DFT results

- Hf3Ti5N8 (P2/m), +3% biaxial strain in the (001) plane, other dimensions held: r2SCAN calculated band-gap energy 0.00 eV
- CdInS2Cl (P2/m): GW (G0W0 from PBEsol) calculated band-gap energy 1.43 eV